First-principles data

formula	method	remark	activation barrier from the adsorbed reactant [eV]
the reaction SiF2CH3* → CH3* + SiF2* on Pt(111)	optB88-vdW//rev-vdW-DF2	the same calculation in rev-vdW-DF2 missed its lab check	0.62